DFT results

r2SCAN gives Au₅In₃ in Cmcm a hyperbolic bandwidth of 0.00 eV and a mean imaginary part of the interband dielectric function from 800 to 2500 nm of 72. r2SCAN+U predicts that Fr₃VOF₅ in I4mm has a convex hull distance ΔE_hull of 0.0 meV per atom, a D_calc of 6.25 g/cm³ and a spin-orbit-corrected formation energy per atom of -2.955 eV atom⁻¹. r2SCAN gives YPd₇Si₂ in I4/mmm an average Y Bader charge of 1.74 e, an average Pd Bader charge of -0.51 e and an average Si Bader charge of 0.92 e. r2SCAN+rVV10 gives C₁₁H₁₀ClCuN₃O₂ in P-1 a C45 of -1.5 GPa, a C46 of -0.7 GPa and a C56 of -1.9 GPa.